First-principles data

Compound & Space group & experimental value & Functional & Formation energy [eV atom⁻¹] \\
\hline
Co$_{4}$Fe$_{3}$Nb & Im$\bar{3}$m, cubic & - & r2SCAN & -0.1 \\
In$_{2}$Au & Fmm2, orthorhombic & In2Au (Fm-3m): formation enthalpy -18 kcal/mol, or -0.26 eV/atom (298.15 K) & r2SCAN & -0.2 \\